Computed values

## rhombohedral BaTiO3 (R3m), +2% biaxial strain in the (0001) plane, other dimensions held
PBE results
lowest ω_opt(Γ) (< 0 if imaginary): 135.0 cm^-1
relative permittivity εr (electronic contribution, averaged over directions): 5.265
polarization-averaged long-wavelength refractive index: 2.295
optical birefringence (extraordinary minus ordinary): -0.190
experimental value: BaTiO3 (phase not stated): size of the birefringence 0.061 (single crystal, at 546 nm, melt-grown, ferroelectric phase); unstrained BaTiO3 (P4mm): electronic permittivity 5.8 (square of refractive index); unstrained BaTiO3 (cubic): refractive index 2.42 (at 633 nm, above Curie temperature)

## Sn2ZnH6 (I4/mmm, No. 139)
PBEsol results
total density of states (TDOS) at EF: 0.123 states/eV per atom